Task: estimate the r2SCAN+rVV10 result for the etch step ClF3(g) → ClF2 (on 1 O) + F (on 1 Zr) (ClF3 breaking its Cl-F bond) on pristine (-111) facet of monoclinic-phase ZrO2 (1.33 nm² surface cell) (remark: other bonds change too; charges from the smooth valence density).
Answer: Bader charge of the reacting Zr atom at the transition state 2.66 e, Bader charge of the reacting O atom at the transition state -1.10 e, Bader charge of the reacting Cl atom at the transition state 1.15 e and Bader charge of the reacting F atom at the transition state -0.43 e

Task: estimate the r2SCAN result for bcc W Σ3 (111)[1-10] symmetric tilt grain boundary containing Mo solute (substituted for W where the boundary is most open, one solute atom per 0.70 nm² of grain boundary) (remark: this method missed its lab check).
Answer: segregation energy from a substitutional site in bulk W (negative if bound) -0.08 eV

Q: What does PBEsol on r2SCAN geometries give for substitutional Bi on the Si site in Ti5Si3 (space group No. 193) (remark: not checked against measurements)?
A: The solution energy (against bulk Bi and bulk Si) is 2.24 eV.

Q: What does rev-vdW-DF2//r2SCAN+rVV10 give for the reaction SiH3* → SiH2* + H* (decomposition of an adsorbed fragment; the group's H moves to a surface N atom that is two bonds from its site, and its Si atom bonds to a surface In atom that is three or more bonds from its site) at two bonded surface atoms (In-H and N-SiH3) on InN (10-10) surface, otherwise clean (1.61 nm² surface cell) (remark: not checked against measurements; other bonds change too; the product isn't quite the equation's)?
A: The reaction energy is 0.23 eV.

Task: estimate the r2SCAN on r2SCAN+rVV10 geometries result for an O atom (bonded to C, and to Co of the surface; one of 2 alike) of intact adsorbed tricarbonyl(1,3-cyclohexadiene)ruthenium on adsorbate-free Co (0001) facet (surface coverage 1.19 nm⁻²).
Answer: Bader charge of O (ground state) -1.15 e, Bader charge of O (with the core hole, counting its charge) -0.77 e and adsorbate's gain of Bader electrons with the core hole (which overstates the charge transfer) 0.88

Q: What does binary-encounter-Bethe (BEB) theory on G0W0 levels//ωB97X-D3(BJ) give for gaseous SiF2(OEt) (name: ethoxodifluorosilicon) (remark: not checked against measurements)?
A: The total electron-impact ionization cross section at 10 eV is 0.0278 Å², the total electron-impact ionization cross section at 12 eV is 0.169 Å², the total electron-impact ionization cross section at 15 eV is 0.789 Å², the total electron-impact ionization cross section at 20 eV is 2.88 Å², the total electron-impact ionization cross section at 30 eV is 6.72 Å² and the total electron-impact ionization cross section at 50 eV is 10.4 Å².

Q: What does one-shot HSE06 on r2SCAN+rVV10 orbitals and geometries give for an antipolar Pbca Hf0.5Zr0.5O2 (100) slab in vacuum (6 cation layers) (indices in the a, b, c = 10.0, 5.2, 5.1 Å setting, Hf/Zr alternating plane by plane, after adsorption of 1 HCl per side per 27 Å² cell) (remark: not checked against measurements; sensitive to the arrangement of H; the k-mesh can miss a band edge)?
A: The electron affinity (from the bulk band edge, mean of both faces) is 3.42 eV.

Task: estimate the HSE06 ΔSCF on r2SCAN geometries result for substitutional B on the Al site paired with substitutional Be on the Al site in AlN (charge -1, atom: N with 1 B at 1.62 Å, 2 Al at 1.91 Å and 1 Be at 1.98 Å, 1.6 Å from the defect) (remark: such values missed their lab check).
Answer: core-level N 1s binding-energy shift (relative to the perfect crystal) -0.71 eV

Q: What does DD-PBE0 on HSE06 geometries give for substitutional Al on the Ga site paired with substitutional Fe on the Ga site in GaN (charge 0, spin 5/2, about C1 symmetry, nucleus: Ga with 4 N at 1.94 to 1.95 Å, 3.2 Å from the atom with the most spin, mean of 2 alike)?
A: The net spin on the atom (in its Voronoi cell) is 0.010 electrons.

Task: estimate the HSE06 result for the Au interstitial in rhombohedral YOF.
Answer: distance from the Au atom to its nearest neighbour, O (charge +4) 2.02 Å, distance from the Au atom to its nearest neighbour, O (charge +3) 2.01 Å and distance from the Au atom to its nearest neighbour, O (charge +1) 2.06 Å

Task: estimate the LDA result for an antiparallel bilayer of Bi2Se3 in AbCaB CbAcB stacking (stacking order: bottom → top, anions: uppercase) (remark: not checked against measurements).
Answer: valence band maximum relative to the vacuum above -5.705 eV and conduction band minimum relative to the vacuum above -5.280 eV

Q: What does PBEsol give for the band of the O-H stretch of weakly hydrogen-bonded OH bonded to Si (the higher in wavenumber of 2 such; one mode per cell) at the reacting site after the step O-SiMe3* + BCl3 → O-BCl2* + SiMe3Cl (earlier: SiMe3(NMe2) binds at O-H and loses NMe2 as HNMe2) on hydroxylated α-cristobalite SiO2(101) (single silanols, 4.9 OH/nm²) (cell area 1.6 nm²) (remark: the product may have lower forms)?
A: The mean length of the stretching bonds is 0.975 Å.